Crystal, Symmetry, Case, Theory, Remark, Result
YCu4Al8, "I4/mmm, No. 139", r²SCAN geometry, r2SCAN + Boltzmann transport with a constant mean free path, not checked against measurements, three-axis average of the transverse orbital MR at a field-mean free path product of 100 T nm 3.4 %; three-axis average of the transverse orbital MR at a field-mean free path product of 1000 T nm 83 %; ordinary (orbital) longitudinal magnetoresistance averaged over three axes at a field–mean-free-path product of 100 T nm 1.6 %; ordinary (orbital) longitudinal magnetoresistance averaged over three axes at a field–mean-free-path product of 1000 T nm 23 %
reaction (COF)2(g) + e⁻ → OCFCO⁺(g) + F(g) + 2e⁻, -, parent molecule: oxalyl fluoride, B2GP-PLYP-D3(BJ)//ωB97X-D3(BJ), this method's mean absolute error is over its lab check's limit, 0 K thermochemical threshold energy 13.60 eV
NH2 on HfN(100) with mixed Hf/N termination, -, simulation cell of 1.03 nm² in the surface plane, RPBE//rev-vdW-DF2, not checked against measurements; the surface itself rearranges; the program warned about an electronic state, "average formation energy per adsorbate with respect to NH3 and H2 gases, 12.7 adsorbates/nm² -0.36 eV; average formation energy per adsorbate with respect to NH3 and H2 gases, 13.6 adsorbates/nm² -0.16 eV; average formation energy per adsorbate with respect to NH3 and H2 gases, 14.6 adsorbates/nm² 0.05 eV"
La-substituted wurtzite AlN (8.33% cation-site substitution), -, "uniform switching path through layered-hexagonal, (0001) film, ε_biax = -2%, one quasirandom Al44La4N48 cell", DFT (PBEsol), not checked against measurements, "polarisation switching barrier 525.4 meV per formula unit; relative energy of the reversed state (initial state = 0, dopants not redistributed) 0.6 meV per formula unit; half of the polarisation reversal 2P_s along the c-axis 136.1 μC/cm²"
"bond-breaking step NH3* → NH2* + H* on fluorine-precovered iridium (111), 13.6 F nm⁻²", -, simulation cell of 1.03 nm² in the surface plane, rev-vdW-DF2, this method missed its lab check on clean surfaces' barriers, "activation energy from the adsorbed reactant 2.23 eV; reverse activation barrier from the separately adsorbed products 0.86 eV; E_TS(covered) − E_TS(clean), both relative to the gas phase -0.85 eV"
MoBr(CO)2⁻ formation from gaseous MoBr(CO)3 by electron-induced dipolar dissociation with loss of CO⁺, -, -, ωB97M-V//ωB97X-D3(BJ), not checked against measurements, 0 K thermochemical threshold energy 13.57 eV
amorphous ternary oxide containing indium and zinc in a mole ratio of 1 to 3, -, "Zn atom (bonded to 4 O; 3.94 Å from the defect) at an O vacancy (charge 0; the missing O was bonded to 3 In and 1 Zn; nearest metals In at 2.0 Å, In at 2.0 Å, In at 2.7 Å, Zn at 2.7 Å and Zn at 2.9 Å)", DFT (r2SCAN), such values missed their lab check; a learned potential made the glass; it may ionize in a larger cell, ⁶⁷Zn C_Q -11.6 MHz; EFG asymmetry parameter η 0.81
aqueous cleavage of the Ge-Ge bond of GeH3-GeH3 (a cluster model of germanium) by HF, -, "3 extra explicit H2O, [etchant] = 1 M, direct route, no adduct", r2SCAN-D4/SMD//B3LYP-D4, this method missed its lab check, "Gibbs free energy of the reactant complex relative to the separated reactants at 25 °C 26.8 kJ mol⁻¹; Gibbs free energy of the transition state (Ge–F formation, Ge–Ge cleavage and 4 H transfers) relative to the separated reactants at 25 °C 149.5 kJ mol⁻¹"
clean Mo(110), -, "surface Mo atom (bonded to 10 Mo, and to Cl and Hf of the adsorbate; 0.1 Å below the adsorbate-free surface's top heavy atom) beside reacted HfCp2Cl2 (split into C10H9ClHf (on Mo), H (on Mo) and Cl (on Mo)), coverage 0.89 × 10¹⁴ cm⁻²", RPBE ΔSCF on r2SCAN+rVV10 geometries, "its lab check passed, but had no case like this; other products may be lower", Mo 3d5/2 core-electron binding energy (CEBE) from E_F on a scale anchored to one measured line 227.52 eV; Mo 3d5/2 core-level shift with respect to the substrate line -0.38 eV
decomposition of adsorbed SiCl2N(C(CH3)(NCH3))(CH3) to adsorbed SiClN(C(CH3)(NCH3))(CH3) and an adsorbed chlorine atom on Si-terminated MnP-type RhSi(011) (lattice parameters b < a < c), -, -, optB88-vdW//rev-vdW-DF2, the same calculation in rev-vdW-DF2 missed its lab check, activation energy from the adsorbed reactant 0.07 eV
a shorted capacitor of polar (Pca21) Hf0.5Zr0.5O2 (111) between Ru(0001) electrodes, -, "10 cation planes thick, ordered alloy, hcp Ru strained to fit the film, abrupt single-domain model, polarization counted from cubic fluorite", PBEsol on r2SCAN+rVV10 geometries, the same calculation in HSE06 missed its lab check, E_C − E_F at the interface that the polarisation points away from 1.54 eV; Φ_n (P pointing toward the interface) 1.75 eV; hole Schottky barrier height with polarization pointing away from the interface 2.48 eV; p-type Schottky barrier with polarisation pointing towards the interface 2.27 eV
amorphous InGaZnO4, -, "In atom (neighbours O at 2.12, 2.13, 2.13, 2.16, 2.28 and 2.35 Å; nearest metal Zn at 2.95 Å; 5.66 Å from the defect) at an O vacancy holding one H (charge 0; as H on metal; the missing O was bonded to 1 Ga and 2 Zn; nearest metals Ga at 1.7 Å, Zn at 2.1 Å, In at 2.6 Å, Zn at 3.0 Å and Zn at 3.4 Å)", HSE06 on r2SCAN geometries, a learned potential made the glass; this form is never the stable one in HSE06, s contribution to the local spin moment in the PAW sphere 0.002 electrons; p spin population ρ_p inside the atom's PAW sphere 0.000 electrons; l = 2 spin population in the atom's PAW augmentation sphere 0.000 electrons
amorphous HfO2 with 6.7 OH groups/nm², -, "C atom (bonded to 3 H and N; one of 2 alike) of intact adsorbed HNMe2, coverage 0.84 × 10¹⁴ cm⁻²", PBEsol ΔSCF on r2SCAN+rVV10 geometries, "not checked against measurements; one small patch, and a learned potential made the glass", core-level C 1s binding-energy shift (relative to C bonded to 3 H and N in gaseous HNMe2) -0.73 eV
α-quartz SiO2, -, "germanium-for-silicon substitution next to a vacant oxygen site (Ge_Si–Va_O), charge -1, spin 1/2, about C1 symmetry, nucleus: O with 2 Si at 1.60 to 1.65 Å, 3.67 Å from the atom with the most spin", hybrid DFT (HSE06), "a lower, rearranged state exists", p contribution to the site's PAW-sphere spin magnetisation 0.015 electrons
Ge–Te bond cleavage in GeH2(OH)-TeGeH3 (a cluster model of GeTe) by HF in aqueous solution, -, "with 3 extra explicit water molecules and 1 M etchant, via an associative route", ωB97M-V/C-PCM//B3LYP-D4, this method missed its lab check; the change with temperature is unreliable, log10(k_Eyring/s⁻¹) per bond at 80 °C with 1 mol/L etchant 0.2
4H-SiC, "P63mc, No. 186", "vanadium-for-silicon substitution, 4H polytype, quasi-cubic Si site, q = -1, spin moment 2 μ_B, without phonon-carrier scattering, isotropic average", PBEsol (partly with r2SCAN force constants) + T-matrix and Boltzmann transport, "the same calculation in r2SCAN missed its lab check on dopants that give free carriers; the defect's scattering is probably a little low; leaves out scattering by the defect's spin or reorientation; from a small supercell, whose images affect the defect strongly; sensitive to a small gap between the defect's levels", defect concentration for a 10% reduction in lattice thermal conductivity at 300 K 3.1e+18 per cm³; defect concentration for a 50% reduction in lattice thermal conductivity at 300 K 7.8e+19 per cm³